Calculations on PaFe<sub>2</sub>Tl<sub>3</sub>O<sub>6</sub> (P-3m1) with r2SCAN+U yield an electrons per atom (filled shells, Tl 6s) of 1.8, a band centre from the valence band top (filled shells, Tl 6s) of -4.21 eV, an electrons per atom (filled shells, Tl 6p) of 0.7, a band centre from the valence band top (filled shells, Tl 6p) of -2.61 eV, an electrons per atom (filled shells, Fe 3d) of 6.0 and a band centre from the valence band top (filled shells, Fe 3d) of -3.53 eV.